Task: estimate the VASP (PBEsol with hybrid band edges) result for GaAs with Be impurities at 10^16.91 cm⁻³, grown at 670 °C under conditions corresponding to 0.1 on a scale from anion-poor (0) to anion-rich (1) (remark: an upper limit).
Answer: log₁₀(compensating charge density/cm⁻³) 12

Q: What does our DFT code (r²SCAN) give for a solid solution of 5% Si in Ge grown at 850 °C and containing 10^19.9 Ga dopant atoms per cm³ (remark: an upper limit)?
A: The log₁₀(compensating charge density/cm⁻³) is 12.